HSE06 on r2SCAN geometries run on InGaZnO4 quenched into the amorphous state at 3 K ps⁻¹, Ga atom (bonded to 4 O; 3.91 Å from the defect) at an O vacancy holding two H (charge +2; as one H on metal and a hydroxyl; the missing O was bonded to 2 In and 1 Ga; nearest metals Ga at 1.9 Å, In at 2.0 Å, In at 2.3 Å, Ga at 3.3 Å and Zn at 3.6 Å) (remark: such values missed their lab check; a learned potential made the glass) finished: ⁷¹Ga QCC (C_Q) = -18.7 MHz